First-principles data

Calculations on the etch step CHF3(g) → CHF (on 1 N) + 2 F (each on 1 Si), with the surface's Si-N parted (CHF3 breaking its C-F bond) on unpassivated β-Si₃N₄ (0001) surface (cell area 1.50 nm²) with r2SCAN+rVV10 (remark: the surface is metastable, as it has a lower form) yield a F-C distance at the transition state (a bond that the reaction breaks) of 2.41 Å.
Calculations on NH₃* on CH₂CHCH₂-precovered Rh(111), 2.0 CH₂CHCH₂ nm⁻² (supercell area of 1.01 nm²) with RPBE//rev-vdW-DF2 (remark: the same calculation in rev-vdW-DF2 missed its lab check on clean surfaces) yield an adsorption energy (negative if bound) of -0.35 eV and a change in adsorption energy from the clean surface (positive if weaker) of 0.24 eV.
With PBEsol molecular dynamics, we obtain for one impact of a neutral 15 eV Ar atom on amorphous SiO2 with 1.4 free OH per nm² (incident along the normal, aimed at a point 0.1 Å from the middle of the widest gap between the top atoms, on a line that passes 0.78 Å from O 3.4 Å below the top and 1.48 Å from Si 3.7 Å below the top, slab at 0 K) (remark: not checked against measurements; one trajectory, not a mean; a learned potential made the glass) a greatest depth of the Ar (below the host's highest atom, negative above it) of 2.73 Å and a greatest recoil energy of any of the slab's atoms of 4.71 eV.
With HSE06 on r2SCAN+rVV10 geometries, we obtain for a freestanding (100)-oriented nonpolar Pbcn HfO₂ thin film with a thickness of 6 cation layers (top and bottom surfaces each with 2 H₂O added per 30 Å², Miller indices of the 4.9 × 5.7 × 5.2 Å cell) (remark: not checked against measurements; sensitive to the arrangement of H) a magnitude of the difference between its faces' vacuum levels of 0.00 eV and a change in ionisation energy from the bare film (from the bulk band edge, mean of both faces) of -0.54 eV.
With r2SCAN+rVV10, we obtain for wurtzite GaN with Ti on 12.5% of the cation sites and compensating vacancies on 4.17% of the cation sites (stress-free, one quasi-random Ga40Ti6N48 cell, uniform polarization reversal through the layered hexagonal structure) (remark: not checked against measurements) a switching barrier of 334.6 meV per formula unit, an energy of the reversed state relative to the start, with the dopants left in place of 21.1 meV per formula unit and a spontaneous polarization (half the charge switched along c) of 131.6 μC/cm².
Calculations on the bond-breaking step that turns adsorbed CH₂CH into adsorbed CH₂C plus hydrogen adatom on Al/Co-terminated CoAl(110) with harmonic transition-state theory on r2SCAN+rVV10//rev-vdW-DF2 (remark: the same calculation in rev-vdW-DF2 missed its lab check on barriers; the slab's lower magnetic state isn't used) yield a log10 of the forward rate constant in s⁻¹ (200 °C) of 10.4, a log10 of the forward rate constant in s⁻¹ (300 °C) of 10.9, a log10 of the forward rate constant in s⁻¹ (400 °C) of 11.3 and a log10 of the backward rate constant in s⁻¹ (300 °C, per site at unit coverages) of 4.0.
Calculations on one N2 molecule in non-crystalline Si₄O₅N₂ (min.-energy site, 1 cell, d(center–nearest atom) = 2.83 Å in pristine glass, min. contact d(N···O) = 2.75 Å) with r2SCAN+rVV10 (remark: not checked against measurements; a learned potential made the glass) yield a solution energy (from the free gas, negative if bound) of -0.10 eV and a zero-point correction to the solution energy of 0.04 eV.
With HSE06 on r2SCAN geometries, we obtain for crystalline Si₃Ge (P-4m2) with 7.5×10²⁰ cm⁻³ of Te impurities at 6.25% Ge-site occupancy (ordered alloy, periodic dopants in charge state q = 0, undoped lattice parameters from r2SCAN, w/o SOC) (remark: not checked against measurements) a shift on doping of the lowest level into which the conduction band edge splits of -0.416 eV, a spectral weight of the lowest level into which the conduction band edge splits of 79 %, a shift on doping of the second-lowest level into which the conduction band edge splits of 0.205 eV and a spectral weight of the second-lowest level into which the conduction band edge splits of 16 %.
With r²SCAN, we obtain for an O atom (bonded to 1 In and 3 Zn at 1.88 to 2.08 Å) in amorphous In-Zn-O with In:Zn = 1:2 (pristine structure from quench run 2) (remark: such values missed their lab check; a learned potential made the glass) a quadrupole coupling C_Q of ¹⁷O of -3.34 MHz and a field-gradient asymmetry η of 0.31.
Calculations on the reaction [C6H13S]* + HfCl4 → Cl* + [C6H13S]HfCl3 at a full inhibitor layer of hexanethiol (bound by HexSH → C6H13S* + ½ H2; 5.7 per nm²) on clean ruthenium (0001) surface (lateral cell area 1.57 nm², under 10 Pa of gas) with transition-state theory on r2SCAN+rVV10 (remark: not checked against measurements; from a constrained structure, not a true saddle; the top may be a constrained point on the way into the layer; with estimated vibrations) yield a Arrhenius activation energy of the reaction from the adsorbed state (250 °C) of 2.53 eV, a log10 of the prefactor of the reaction from the adsorbed state in s⁻¹ (250 °C) of 12.1, a log10 of the rate constant of the reaction from the adsorbed state in s⁻¹ (250 °C) of -12.4 and a log10 of the reaction probability per collision (250 °C) of -27.1.
Calculations on 1/3[11̄00](0001) slip in hexagonal InP [P6₃mc] (slip between the closely spaced atomic planes (glide set)) with PBEsol on r2SCAN geometries (remark: not checked against measurements) yield a unstable stacking fault energy (relaxed only along the normal) of 1101 mJ/m² and a fault energy after the whole slip (relaxed only along the normal) of -5.5 mJ/m².
With rev-vdW-DF2, we obtain for Co(CH₃N(CH₂)CH₂CH₂N(CH₃)CH₃)Cl₂ on Si-terminated CoSi₂(111) a shortest bond from adsorbate Co to surface Si of 2.36 Å, a shortest bond from adsorbate Co to surface Co of 2.65 Å, a shortest bond from adsorbate C to surface Si of 1.95 Å, a shortest bond from adsorbate N to surface Si of 2.31 Å, a shortest bond from adsorbate Cl to surface Si of 2.23 Å and a Co-N bond length within the adsorbate of 2.31 Å.
With HSE06, we obtain for H on O's site in a stack of monoclinic HfO₂(010) between TiN(001) electrodes with 7.5 more O per nm² (2.0 Å from the terminating plane of the electrode at interface 1, local bonding 1 Hf + 1 Ti, density per area 9.4×10¹³ cm⁻²) (remark: one site in one model; the defect moves or rebonds away from this site; includes a wider rearrangement of the stack; another form of the defect shifts it differently; only its sign was checked against measurements) a shift of the electron barrier (positive if the effective work function rises) of -0.06 eV.
Calculations on a freestanding 3.03 nm thick membrane with (110) surface orientation, made of cubic Cu [Fm3̄m] (conduction along [11̄0] at 300 K, 24 atomic planes thick) with PBEsol on rescaled r2SCAN geometries (remark: not checked against measurements) yield a ballistic conductance per width (Fermi level shifted by -0.2 eV) of 45.5 G₀/nm, a ballistic conductance per width (Fermi level shifted by -0.1 eV) of 45.3 G₀/nm, a ballistic conductance per width (Fermi level shifted by +0.1 eV) of 45.1 G₀/nm and a ballistic conductance per width (Fermi level shifted by +0.2 eV) of 45.6 G₀/nm.
Calculations on an adlayer of BH on Pt(111) (1.29 nm² cell) with RPBE//rev-vdW-DF2 yield a mean formation energy per adsorbate (0.8 per nm², against BH3(g) and H2(g)) of -2.02 eV, a mean formation energy per adsorbate (2.3 per nm², against BH3(g) and H2(g)) of -1.98 eV, a mean formation energy per adsorbate (4.7 per nm², against BH3(g) and H2(g)) of -1.89 eV, a mean formation energy per adsorbate (7.0 per nm², against BH3(g) and H2(g)) of -1.80 eV, a mean formation energy per adsorbate (9.3 per nm², against BH3(g) and H2(g)) of -1.68 eV and a mean formation energy per adsorbate (11.7 per nm², against BH3(g) and H2(g)) of -1.55 eV.
Calculations on the reaction [C2H3O2]* + MoO2Cl2 → Cl* + [C2H3O2]MoO2Cl* at a full inhibitor layer of acetic acid (bound by AcOH → C2H3O2* + ½ H2; 5.6 per nm²) on pristine (100) surface of TiN (lateral cell area 1.78 nm², under 10 Pa of gas) with transition-state theory on rev-vdW-DF2//r2SCAN+rVV10 (remark: not checked against measurements; from a constrained structure, not a true saddle; the adsorbed precursor is ionized, so this holds only at about one per cell; with estimated vibrations) yield a Arrhenius activation energy of the reaction from the adsorbed state (400 °C) of 1.15 eV, a log10 of the rate constant of the reaction from the adsorbed state in s⁻¹ (400 °C) of 2.0 and a log10 of the forward rate per site in s⁻¹, ignoring the reverse reaction (400 °C) of -6.9.
With HSE06-D3//r2SCAN+rVV10, we obtain for clean GaN(101̄0) with adsorbed Cl₂ (coverage 1.01 per nm², reacted: split into Cl (on N) and Cl (on Ga), 1 Cl-Cl bond opened) (remark: not checked against measurements; other products may be lower) a reactive adsorption energy from the gas (negative if exothermic) of -3.27 eV.
Calculations on sigma-5 (210)[001] symmetric tilt grain boundary in fcc Ir with W impurity (A = 0.83 nm² per solute) with RPBE (remark: the same calculation in r2SCAN missed its lab check) yield a segregation energy from a substitutional site in bulk Ir (negative if bound) (most stable site) of -0.10 eV.
Calculations on the gas-phase dissociation SiMeBr2 → SiBr2 + CH3 with ωB97M-V//ωB97X-D3(BJ) (remark: not checked against measurements) yield a bond dissociation energy at 0 K of 1.94 eV.
With HSE06 (partly with r2SCAN force constants) + T-matrix and Boltzmann transport, we obtain for F on As's site in zinc-blende InAs [F-43m] (neutral, F relaxed off the site, like an interstitial beside a vacancy, 1e20 defects/cm³) (remark: the same calculation in r2SCAN missed its lab check; rough, as a distortion around the defect is nearly unstable) a mean phonon-defect scattering rate from the force-constant change alone (0.5 THz) of 0.50 ns⁻¹, a mean phonon-defect scattering rate from the force-constant change alone (1 THz) of 45 ns⁻¹, a mean phonon-defect scattering rate from the force-constant change alone (1.5 THz) of 64 ns⁻¹ and a mean phonon-defect scattering rate from the force-constant change alone (2 THz) of 84 ns⁻¹.
With HSE06 ΔSCF, we obtain for an added N atom (bonded to 2 Ga at 1.86 to 1.88 Å, 1 Zn at 2.09 Å and 1 In at 2.16 Å; 6.2 Å into the amorphous InGa3Zn2O8 from the interface) at an O vacancy with added N (charge -1; 6.2 Å into the amorphous InGa3Zn2O8 from the interface) in a stack of amorphous HfO2 on amorphous InGa3Zn2O8 (remark: atoms' shifts narrowly missed their lab check; one small model of the interface; includes a wider rearrangement of the stack) a core-level N 1s binding energy (from the valence band maximum of amorphous InGa3Zn2O8, calibrated to one measured line) of 394.31 eV.
With binary-encounter-Bethe (BEB) theory on Hartree-Fock orbitals with an ωB97M-V threshold, we obtain for gaseous InMe(OtBu) (name: (tert-butoxo)(methyl)indium) (remark: not checked against measurements) a peak total electron-impact ionization cross section of 19.2 Å² and an electron energy at the peak of the ionization cross section of 78 eV.
With r²SCAN, we obtain for lithium hopping between interstitial positions in Si (path: the lowest for long-range travel, charge +1) a migration barrier of 0.65 eV.
Calculations on the reaction IrF(CO)₂(g) + e⁻ → IrF(CO)⁺(g) + CO(g) + 2e⁻ with PBE0-D3(BJ)//ωB97X-D3(BJ) (remark: not checked against measurements; includes a large, rough spin-orbit shift) yield a thermochemical threshold energy at 0 K of 12.42 eV.